Relaxed structures from a DFT study of the reaction Rh(MeCp)(chd)* + O* → Rh(MeCp)* + cyclo[CH(O)CH2CH2CHCHCH]* on Rh(111) precovered with 7.6 O per nm²

They can include metastable forms and reference structures, such as a clean host or a free molecule. Learned potentials proposed many of the starting structures, and made any amorphous part.

A slab (O12Rh100), relaxed in rev-vdW-DF2 with the first 50 atoms held:
112
Lattice="13.4753 0 0 -6.7377 11.67 0 0 0 27.5" pbc="T T F"
Rh 0 1.556 6
Rh 2.695 1.556 6
Rh 5.39 1.556 6
Rh 8.085 1.556 6
Rh 10.78 1.556 6
Rh -1.347 3.89 6
Rh 1.348 3.89 6
Rh 4.043 3.89 6
Rh 6.738 3.89 6
Rh 9.433 3.89 6
Rh -2.695 6.224 6
Rh 0 6.224 6
Rh 2.695 6.224 6
Rh 5.39 6.224 6
Rh 8.085 6.224 6
Rh -4.043 8.558 6
Rh -1.347 8.558 6
Rh 1.348 8.558 6
Rh 4.043 8.558 6
Rh 6.738 8.558 6
Rh -5.39 10.892 6
Rh -2.695 10.892 6
Rh 0 10.892 6
Rh 2.695 10.892 6
Rh 5.39 10.892 6
Rh 1.348 0.778 8.2
Rh 4.043 0.778 8.2
Rh 6.738 0.778 8.2
Rh 9.433 0.778 8.2
Rh 12.128 0.778 8.2
Rh 0 3.112 8.2
Rh 2.695 3.112 8.2
Rh 5.39 3.112 8.2
Rh 8.085 3.112 8.2
Rh 10.78 3.112 8.2
Rh -1.347 5.446 8.2
Rh 1.348 5.446 8.2
Rh 4.043 5.446 8.2
Rh 6.738 5.446 8.2
Rh 9.433 5.446 8.2
Rh -2.695 7.78 8.2
Rh 0 7.78 8.2
Rh 2.695 7.78 8.2
Rh 5.39 7.78 8.2
Rh 8.085 7.78 8.2
Rh -4.043 10.114 8.2
Rh -1.347 10.114 8.2
Rh 1.348 10.114 8.2
Rh 4.043 10.114 8.2
Rh 6.738 10.114 8.2
Rh 4.043 2.336 10.332
Rh 9.432 2.341 10.342
Rh 8.093 4.673 10.347
Rh 5.383 9.329 10.349
Rh 0.005 0.012 10.37
Rh 2.68 0.004 10.375
Rh 1.344 2.344 10.361
Rh 6.744 2.338 10.368
Rh 12.117 2.334 10.372
Rh -2.686 4.676 10.362
Rh -0.001 4.668 10.424
Rh 2.693 4.668 10.358
Rh 5.383 4.673 10.384
Rh -1.347 6.985 10.385
Rh 1.355 7.004 10.353
Rh 4.043 7.001 10.4
Rh 6.737 7.01 10.363
Rh 9.424 7.004 10.402
Rh -2.695 9.325 10.36
Rh -0.004 9.323 10.381
Rh 2.69 9.335 10.372
Rh 8.081 9.329 10.393
Rh -1.357 11.662 10.351
Rh 1.344 11.662 10.362
Rh 4.043 11.657 10.365
Rh 5.453 1.535 12.505
Rh -0.088 10.91 12.513
Rh 5.417 10.935 12.548
Rh 10.743 1.499 12.552
Rh -0.049 1.571 12.564
Rh 2.749 1.557 12.565
Rh 8.064 1.581 12.601
Rh 4.086 3.829 12.579
Rh 6.763 3.84 12.576
Rh 9.424 3.88 12.564
Rh 2.724 6.183 12.571
Rh 8.039 6.232 12.582
Rh -2.663 10.942 12.57
Rh -1.401 3.887 12.678
Rh 5.343 6.148 12.662
Rh -2.733 6.16 12.667
Rh 0.032 6.257 12.694
Rh 3.98 8.546 12.658
Rh -4.092 8.552 12.668
Rh -1.373 8.569 12.652
Rh 1.356 8.648 12.655
Rh 6.721 8.572 12.701
Rh 2.686 10.907 12.675
Rh -5.396 10.997 12.651
Rh 1.347 3.851 12.847
O 6.792 5.351 13.849
O -3.974 10.231 13.828
O 9.4 0.865 13.874
O -0.121 2.974 13.913
O 2.867 3.002 13.89
O 10.654 4.587 13.919
O 1.452 5.546 13.892
O -2.749 7.738 13.868
O 5.325 7.738 13.865
O 0.009 7.877 13.879
O 2.701 9.37 13.941
O 6.67 10.218 13.858
